Within a mean-field microkinetic model on RPBE//rev-vdW-DF2 (worse than guessing on published processes), thermal ALD of MoSi2 on Si-terminated hexagonal MoSi2(10-11) from MoF6, then SiH2I2 (doses: 10 Pa for 2 s then 100 Pa for 10 s, with 5 s purges) (remark: this model missed its lab check; some by-products' volatility is assumed; saturation is unsure, as dense layers rebuild the surface; no growth of MoSi2; that may be false, as this functional puts deposition too far uphill) is found to have a net Mo deposition per ALD cycle at 100 °C of 0.00 atoms/nm², a net Si deposition per ALD cycle at 100 °C of 0.00 atoms/nm², a net Mo deposition per ALD cycle at 200 °C of 0.00 atoms/nm², a net Si deposition per ALD cycle at 200 °C of 0.00 atoms/nm², a net Mo deposition per ALD cycle at 300 °C of 0.00 atoms/nm² and a net Si deposition per ALD cycle at 300 °C of 0.00 atoms/nm².

Within a mean-field microkinetic model on rev-vdW-DF2 (worse than guessing on published processes), thermal MoCp2Cl2/O3 ALD of Mo on Mo(110) (doses: 10 Pa for 2 s then 100 Pa for 10 s, with 5 s purges) (remark: this model missed its lab check; the precursor already loosens a ligand as it lands; the model has no sink for the precursor's carbon, so any that stays limits growth; saturation is unsure, as dense layers rebuild the surface; no growth of Mo, with solid C favoured; that may be false, as this functional puts deposition too far uphill) is found to have a net Mo deposition per ALD cycle at 100 °C of 0.00 atoms/nm² and a net Mo deposition per ALD cycle at 200 °C of 0.00 atoms/nm².